r2SCAN run on amorphous In-Ga-Zn-O (In:Ga:Zn = 2:1:1), In atom (bonded to 5 O and 1 H; to 5 O without the defect; 2.08 Å from the defect) at interstitial H (charge -1; as H on metal; nearest metals In at 1.8 Å, In at 2.1 Å, In at 2.8 Å, Ga at 3.1 Å and In at 3.2 Å) (remark: not checked against measurements; a learned potential made the glass; usually not the lowest form at this charge; without the cell's charged background, about 0.2 eV higher per unit of positive charge; with the core hole its sign may differ) finished: initial-state In 1s binding-energy shift (relative to its element's mean in the defect-free film) = 0.21 eV, initial-state In 1s binding-energy shift (relative to the same atom without the defect) = -0.23 eV
r2SCAN run on amorphous In-Zn oxide (In:Zn = 1:1), In atom (bonded to 6 O; 3.46 Å from the defect) at interstitial H (charge -1; as H on metal; nearest metals In at 1.9 Å, In at 2.0 Å, In at 2.6 Å, In at 3.2 Å and In at 3.5 Å) (remark: not checked against measurements; a learned potential made the glass; usually not the lowest form at this charge; without the cell's charged background, about 0.2 eV higher per unit of positive charge; with the core hole its sign may differ) finished: initial-state In 1s binding-energy shift (relative to its element's mean in the defect-free film) = -0.06 eV, initial-state In 1s binding-energy shift (relative to the same atom without the defect) = 0.06 eV
r2SCAN run on amorphous In-Ga-Zn oxide (In:Ga:Zn = 2:1:2), In atom (bonded to 6 O; 2.79 Å from the defect) at interstitial H (charge +1; as a hydroxyl; nearest metals In at 2.6 Å, In at 2.7 Å, Ga at 2.7 Å, In at 2.8 Å and In at 3.0 Å) (remark: not checked against measurements; a learned potential made the glass; without the cell's charged background, about 0.2 eV higher per unit of positive charge; with the core hole its sign may differ) finished: initial-state In 1s binding-energy shift (relative to its element's mean in the defect-free film) = 0.09 eV, initial-state In 1s binding-energy shift (relative to the same atom without the defect) = 0.09 eV
r2SCAN run on amorphous In-Ga-Zn-O (In:Ga:Zn = 3:2:1), In atom (bonded to 6 O; 3.54 Å from the defect) at an O vacancy (charge +2; the missing O was bonded to 2 In and 1 Ga; nearest metals Ga at 2.1 Å, In at 2.4 Å, In at 2.4 Å, In at 3.5 Å and Ga at 3.7 Å) (remark: not checked against measurements; a learned potential made the glass; without the cell's charged background, about 0.2 eV higher per unit of positive charge; with the core hole its sign may differ) finished: initial-state In 1s binding-energy shift (relative to its element's mean in the defect-free film) = 0.19 eV, initial-state In 1s binding-energy shift (relative to the same atom without the defect) = 0.28 eV
r2SCAN run on amorphous In-Ga-Zn-O (In:Ga:Zn = 3:1:1), In atom (bonded to 6 O; 3.45 Å from the defect) at interstitial H (charge -1; as a hydroxyl; nearest metals Ga at 2.5 Å, In at 2.7 Å, Ga at 2.7 Å, In at 2.9 Å and Ga at 3.1 Å) (remark: not checked against measurements; a learned potential made the glass; it may ionize in a larger cell; metals trap two of the electrons, and in HSE06 such forms are almost never as stable as charge +1; includes a lasting rearrangement of the glass; without the cell's charged background, about 0.2 eV higher per unit of positive charge; with the core hole its sign may differ) finished: initial-state In 1s binding-energy shift (relative to its element's mean in the defect-free film) = 0.20 eV, initial-state In 1s binding-energy shift (relative to the same atom without the defect) = 0.30 eV
r2SCAN run on amorphous In-Ga-Zn oxide (In:Ga:Zn = 1:4:1), In atom (with a share of the trapped electrons; neighbours O at 2.23, 2.33, 2.41 and 2.53 Å; nearest metal Ga at 3.05 Å; 3.9 Å from the defect) at interstitial H (charge -1; as a hydroxyl; nearest metals Ga at 2.3 Å, Ga at 2.5 Å, Ga at 2.5 Å, Ga at 2.6 Å and Ga at 2.7 Å) (remark: not checked against measurements; a learned potential made the glass; it may ionize in a larger cell; metals trap two of the electrons, and in HSE06 such forms are almost never as stable as charge +1; without the cell's charged background, about 0.2 eV higher per unit of positive charge; with the core hole its sign may differ) finished: initial-state In 1s binding-energy shift (relative to its element's mean in the defect-free film) = -0.09 eV, initial-state In 1s binding-energy shift (relative to the same atom without the defect) = -0.48 eV
r2SCAN run on amorphous In-Ga-Zn-O (In:Ga:Zn = 10:1:1), In atom (bonded to 5 O; 3.66 Å from the defect) at interstitial H (charge +1; as a hydroxyl; nearest metals In at 2.6 Å, Ga at 2.7 Å, In at 2.7 Å, In at 3.3 Å and In at 3.4 Å) (remark: not checked against measurements; a learned potential made the glass; includes a lasting rearrangement of the glass; without the cell's charged background, about 0.2 eV higher per unit of positive charge; with the core hole its sign may differ) finished: initial-state In 1s binding-energy shift (relative to its element's mean in the defect-free film) = 0.03 eV, initial-state In 1s binding-energy shift (relative to the same atom without the defect) = -0.02 eV
r2SCAN run on amorphous In-Ga-Zn-O (In:Ga:Zn = 1:3:2), In atom (with a share of the trapped electrons; neighbours O at 2.16, 2.25, 2.27 and 2.28 Å; nearest metal Zn at 2.72 Å; 1.8 Å from the defect) at an O vacancy (charge 0; the missing O was bonded to 2 In and 2 Zn; nearest metals Zn at 1.4 Å, In at 1.8 Å, Zn at 2.3 Å, In at 3.1 Å and Zn at 3.2 Å) (remark: not checked against measurements; a learned potential made the glass; with the core hole its sign may differ) finished: initial-state In 1s binding-energy shift (relative to its element's mean in the defect-free film) = 0.28 eV, initial-state In 1s binding-energy shift (relative to the same atom without the defect) = 0.13 eV
r2SCAN run on amorphous In-Ga-O with In:Ga = 3:1, In atom (neighbours O at 2.10, 2.13, 2.21, 2.24, 2.26 and 2.28 Å; nearest metal In at 3.12 Å), no defects, quench #5 (remark: not checked against measurements; a learned potential made the glass) finished: initial-state In 1s binding-energy shift (relative to its element's mean in the defect-free film) = 0.04 eV
r2SCAN run on amorphous In-Zn-O with In:Zn = 2:1, In atom (bonded to 5 O and 1 H; to 6 O without the defect; 2.31 Å from the defect) at an O vacancy holding two H (charge +2; as one H on metal and a hydroxyl; the missing O was bonded to 4 In; nearest metals In at 1.9 Å, In at 2.4 Å, In at 2.5 Å, In at 2.9 Å and Zn at 3.5 Å) (remark: not checked against measurements; a learned potential made the glass; without the cell's charged background, about 0.2 eV higher per unit of positive charge; with the core hole its sign may differ) finished: initial-state In 1s binding-energy shift (relative to its element's mean in the defect-free film) = 0.11 eV, initial-state In 1s binding-energy shift (relative to the same atom without the defect) = 0.30 eV
r2SCAN run on amorphous In-Ga-Zn-O (In:Ga:Zn = 5:1:6), In atom (bonded to 5 O; 3.73 Å from the defect) at an O vacancy holding two H (charge +2; as one H on metal and a hydroxyl; the missing O was bonded to 4 Zn; nearest metals Zn at 1.9 Å, Zn at 1.9 Å, Zn at 2.0 Å, Zn at 2.0 Å and Ga at 3.6 Å) (remark: not checked against measurements; a learned potential made the glass; without the cell's charged background, about 0.2 eV higher per unit of positive charge; with the core hole its sign may differ) finished: initial-state In 1s binding-energy shift (relative to its element's mean in the defect-free film) = 0.12 eV, initial-state In 1s binding-energy shift (relative to the same atom without the defect) = 0.02 eV
r2SCAN run on amorphous In-Zn-O with In:Zn = 5:1, In atom (neighbours O at 2.07, 2.10, 2.34 and 2.52 Å; H at 1.80 Å; nearest metal In at 3.25 Å; 1.8 Å from the defect) at an O vacancy holding two H (charge 0; as two H on metals; the missing O was bonded to 2 In and 1 Zn; nearest metals Zn at 2.0 Å, In at 2.2 Å, In at 2.5 Å, Zn at 2.7 Å and In at 3.5 Å) (remark: not checked against measurements; a learned potential made the glass; includes a lasting rearrangement of the glass; with the core hole its sign may differ) finished: initial-state In 1s binding-energy shift (relative to its element's mean in the defect-free film) = 0.45 eV, initial-state In 1s binding-energy shift (relative to the same atom without the defect) = 0.09 eV
r2SCAN run on amorphous In-Ga-O with In:Ga = 1:1, In atom (bonded to 6 O; 3.47 Å from the defect) at an O vacancy holding one H (charge -1; as H on metal; the missing O was bonded to 1 In and 2 Ga; nearest metals Ga at 2.0 Å, Ga at 2.2 Å, In at 2.3 Å, In at 2.8 Å and In at 3.5 Å) (remark: not checked against measurements; a learned potential made the glass; metals trap two of the electrons, and in HSE06 such forms are almost never as stable as charge +1; includes a lasting rearrangement of the glass; without the cell's charged background, about 0.2 eV higher per unit of positive charge; with the core hole its sign may differ) finished: initial-state In 1s binding-energy shift (relative to its element's mean in the defect-free film) = -0.79 eV, initial-state In 1s binding-energy shift (relative to the same atom without the defect) = -0.18 eV
r2SCAN run on amorphous In-Ga oxide (In:Ga = 2:1), In atom (neighbours O at 2.09, 2.17, 2.18, 2.22 and 2.23 Å; H at 1.94 Å; nearest metal Ga at 3.09 Å; 1.94 Å from the defect) at an O vacancy holding two H (charge +2; as one H on metal and a hydroxyl; the missing O was bonded to 4 In; nearest metals In at 2.1 Å, In at 2.2 Å, In at 2.5 Å, In at 2.6 Å and Ga at 3.6 Å) (remark: not checked against measurements; a learned potential made the glass; without the cell's charged background, about 0.2 eV higher per unit of positive charge; with the core hole its sign may differ) finished: initial-state In 1s binding-energy shift (relative to its element's mean in the defect-free film) = 0.06 eV, initial-state In 1s binding-energy shift (relative to the same atom without the defect) = 0.34 eV
r2SCAN run on amorphous In-Ga-O with In:Ga = 1:5, In atom (with a share of the trapped electrons; neighbours O at 2.16, 2.19, 2.48 and 2.56 Å; nearest metal Ga at 2.61 Å; 1.82 Å from the defect) at an O vacancy with one H 3.2 Å away (charge -1; as H on metal; the missing O was bonded to 3 Ga; the metals nearest to the vacant site are Ga at 1.6 Å, In at 1.8 Å, Ga at 2.1 Å, Ga at 3.1 Å and Ga at 3.4 Å) (remark: not checked against measurements; a learned potential made the glass; metals trap two of the electrons, and in HSE06 such forms are almost never as stable as charge +1; without the cell's charged background, about 0.2 eV higher per unit of positive charge; with the core hole its sign may differ) finished: initial-state In 1s binding-energy shift (relative to its element's mean in the defect-free film) = 0.03 eV, initial-state In 1s binding-energy shift (relative to the same atom without the defect) = -0.29 eV
r2SCAN run on amorphous In-Ga-Zn-O (In:Ga:Zn = 2:1:3), In atom (bonded to 5 O; to 6 O without the defect; 2.63 Å from the defect) at an O vacancy holding one H (charge +1; as H on metal; the missing O was bonded to 3 In; nearest metals In at 2.1 Å, In at 2.2 Å, In at 2.6 Å, Ga at 2.7 Å and Ga at 3.2 Å) (remark: not checked against measurements; a learned potential made the glass; without the cell's charged background, about 0.2 eV higher per unit of positive charge; with the core hole its sign may differ) finished: initial-state In 1s binding-energy shift (relative to its element's mean in the defect-free film) = 0.12 eV, initial-state In 1s binding-energy shift (relative to the same atom without the defect) = 0.27 eV
r2SCAN run on amorphous In-Ga-Zn-O (In:Ga:Zn = 4:1:1), In atom (with a share of the trapped electrons; neighbours O at 2.13, 2.21, 2.28 and 2.31 Å; nearest metal Ga at 2.60 Å; 1.92 Å from the defect) at an O vacancy with one H 3.2 Å away (charge -1; as H on metal; the missing O was bonded to 2 In, 1 Ga and 1 Zn; the metals nearest to the vacant site are Ga at 1.5 Å, In at 1.9 Å, In at 2.1 Å, Ga at 3.7 Å and In at 3.8 Å) (remark: not checked against measurements; a learned potential made the glass; it may ionize in a larger cell; metals trap two of the electrons, and in HSE06 such forms are almost never as stable as charge +1; includes a lasting rearrangement of the glass; without the cell's charged background, about 0.2 eV higher per unit of positive charge; with the core hole its sign may differ) finished: initial-state In 1s binding-energy shift (relative to its element's mean in the defect-free film) = 0.35 eV, initial-state In 1s binding-energy shift (relative to the same atom without the defect) = 0.26 eV